{"formula": "P42/nmc-phase ZrO2 whose cation sites are 3.12% Ba and whose O sites are 1.56% vacant, the vacancies compensating the dopant", "case": "epitaxially strained to the (111) plane of the polar phase at +1% biaxial strain, in its own lowest-energy orientation, single Zr31BaO63 SQS", "xc": "r2SCAN", "remark": "the same calculation in r2SCAN+rVV10 missed its lab check; the tetragonal cell is distorted, and is tetragonal only on average", "⟨ε^S⟩, static relative permittivity": 35.8, "static permittivity normal to the film at fixed strain, with its fourfold axis at about 55° to the film's normal": 31.8, "lowest principal low-frequency permittivity at constant strain, electronic plus ionic": 22.8, "intermediate principal static κ at fixed strain": 36.3, "largest principal static relative permittivity ε^S": 48.2}
{"formula": "zinc-blende GaP", "sg": "F-43m", "case": "interstitial Ga, charge 0, spin 1/2, about Cs symmetry, nucleus: P with 4 Ga at 2.33 to 2.36 Å, 5.16 Å from the atom with the most spin", "xc": "HSE06", "remark": "this charge is never the stable one; the state is in doubt", "site spin magnetisation (Voronoi-cell integration) [electrons]": 0.013, "s contribution to the site's PAW-sphere spin magnetisation [electrons]": 0.003, "Np↑ − Np↓ in the atom's PAW sphere [electrons]": 0.006}
{"formula": "β-Ga2O3", "sg": "C2/m, monoclinic", "case": "phosphorus-for-oxygen substitution, charge +2, spin 1/2, on the O site with 3 Ga at a mean 1.91 Å, about C1 symmetry, nucleus: Ga with 5 O at 1.92 to 2.09 Å and 1 P at 2.38 Å, 2.38 Å from the atom with the most spin", "xc": "r2SCAN on HSE06 geometries", "remark": "this charge is never the stable one; the isotropic part lacks core polarization; in a test radical the isotropic part was over 25% off the all-electron value", "A_iso(⁶⁹Ga) [MHz]": 132, "b(⁶⁹Ga) (axial hf term, A∥ = a + 2b) [MHz]": 13.0}
{"formula": "Pca2₁ HfO2", "case": "epitaxially strained to the (011) plane of the polar phase at 0% biaxial strain, in its own lowest-energy orientation", "xc": "r2SCAN", "remark": "not checked against measurements", "shortest pseudocubic lattice parameter [angstrom]": 5.030, "intermediate edge length of the pseudocubic cell [angstrom]": 5.059, "largest of the three pseudocubic cell lengths [angstrom]": 5.247}